the gas-phase reaction Li(OEt) → Li + OEt | PBE0-D3(BJ) (remark: not checked against measurements) | enthalpy of bond dissociation at 298 K 345.6 kJ/mol | ΔrS(298 K, 1 bar) 125 J/(mol K)
gas-phase reaction PtCl3 → PtCl2 + Cl | r2SCAN-D4//PBE0-D3(BJ) (remark: not checked against measurements; spin-orbit coupling is treated only roughly) | enthalpy of bond dissociation at 298 K 197.8 kJ/mol
gas-phase reaction InCl(OH)2 → In(OH)2 + Cl | CCSD(T)//PBE0-D3(BJ) (remark: not checked against measurements) | enthalpy of bond dissociation at 298 K 364.2 kJ/mol
gas-phase reaction W(OtBu)5 → W(OtBu)4 + OtBu | ωB97M(2)//PBE0-D3(BJ) (remark: not checked against measurements) | enthalpy of bond dissociation at 298 K 289.8 kJ/mol
gas-phase reaction Zr(nPr)(OMe)3 → Zr(OMe)3 + nPr | ωB97M-V//PBE0-D3(BJ) (remark: not checked against measurements) | enthalpy of bond dissociation at 298 K 279.0 kJ/mol | ΔG (298 K, 1 bar) 221 kJ/mol | ΔG (500 K, 1 bar) 180 kJ/mol | ΔG (700 K, 1 bar) 138 kJ/mol
gas-phase reaction BiMe2(NEt2) → BiMe2 + NEt2 | CCSD(T)//PBE0-D3(BJ) (remark: not checked against measurements) | enthalpy of bond dissociation at 298 K 183.4 kJ/mol
the gas-phase reaction BH(NMe2)2 → B(NMe2)2 + H | ωB97M-V//PBE0-D3(BJ) (remark: not checked against measurements) | enthalpy of bond dissociation at 298 K 449.1 kJ/mol | ΔG (298 K, 1 bar) 413 kJ/mol | ΔG (500 K, 1 bar) 387 kJ/mol | ΔG (700 K, 1 bar) 361 kJ/mol
the gas-phase reaction Ti(C5Me5)(OtBu)3 → Ti(C5Me5)(OtBu)2 + OtBu | r2SCAN-D4//PBE0-D3(BJ) (remark: not checked against measurements) | enthalpy of bond dissociation at 298 K 363.8 kJ/mol